Computed values

barium copper tantalum oxide (Ba2CuTa3O10) in P4/mmm by r2SCAN meta-GGA → bulk modulus K 146 GPa
Co4Ni3Pt8 intermetallic in I4/mmm by DFT (PBEsol) → bulk modulus K 256 GPa
Yb5Te4S in R-3m by r2SCAN+rVV10 → bulk modulus K 49 GPa
Sc2PN in P63/mmc by r2SCAN meta-GGA → bulk modulus K 142 GPa
beryllium titanium nitride (Be2TiN2) in P63/mmc by r2SCAN meta-GGA → bulk modulus K 246 GPa
SeO2 in Pbcm by r2SCAN+rVV10 → bulk modulus K 31 GPa
YInP2 in P3m1 by r2SCAN+rVV10 → bulk modulus K 71 GPa
Sc6Hf7Ti3AsTe31 in P3m1 by r2SCAN meta-GGA → bulk modulus K 24 GPa
molybdenum chromium aluminum silicide (MoCrAl3Si) in P2/c by r2SCAN meta-GGA → bulk modulus K 132 GPa
nickel silicide (Ni3Si2) in Pnma by DFT (PBEsol) → bulk modulus K 203 GPa
trigonal PtBi2 in P31m by r2SCAN+rVV10 → bulk modulus K 55 GPa
strontium magnesium tantalum oxide (Sr3MgTa2O9) in P21/c by r2SCAN meta-GGA → bulk modulus K 153 GPa
GeO(SeO4) in C2/c by r2SCAN meta-GGA → bulk modulus K 89 GPa
MgCdGe2AsP3 in P1 by r2SCAN+rVV10 → bulk modulus K 71 GPa
Ca4SiN4 in P-1 by r2SCAN meta-GGA → bulk modulus K 100 GPa
Hf13Ta2WC9N7 in P4/mmm by r2SCAN meta-GGA → bulk modulus K 271 GPa
Hf3NbC3N in Pm-3m by r2SCAN meta-GGA → bulk modulus K 273 GPa
Tl6Cd2Br3Cl7 in Cm by r2SCAN+rVV10 → bulk modulus K 20 GPa
Ni5GeB2 in I4/mcm by r2SCAN meta-GGA → bulk modulus K 201 GPa
titanium copper antimonide (Ti2CuSb3) in P-4m2 by r2SCAN meta-GGA → bulk modulus K 101 GPa
HfOS in P213 by r2SCAN meta-GGA → bulk modulus K 151 GPa
strontium copper oxide (SrCu2O4) in I41/a by r2SCAN+U → bulk modulus K 122 GPa
MgZr3Al3 intermetallic in P-6m2 by r2SCAN meta-GGA → bulk modulus K 97 GPa
CsOs12Si10Sb2 in P4/mmm by r2SCAN meta-GGA → bulk modulus K 116 GPa
yttrium gold telluride (Y6AuTe5) in P-3m1 by r2SCAN+D4 → bulk modulus K 66 GPa
LiBa2WO6 in Fm-3m by r2SCAN meta-GGA → bulk modulus K 89 GPa
copper magnesium oxide (Cu2Mg7O9) in I4/mmm by r2SCAN+U → bulk modulus K 165 GPa
Sc4NiSb4 in P-43m by r2SCAN meta-GGA → bulk modulus K 79 GPa
Sr3Ga2As2S2 in R-3m by r2SCAN meta-GGA → bulk modulus K 55 GPa
SrZr2ON2 in P-3m1 by r2SCAN meta-GGA → bulk modulus K 168 GPa
In2SiO5 in P-1 by r2SCAN+rVV10 → bulk modulus K 135 GPa
Ca3Mg3Te2O12 in P1 by r2SCAN+rVV10 → bulk modulus K 146 GPa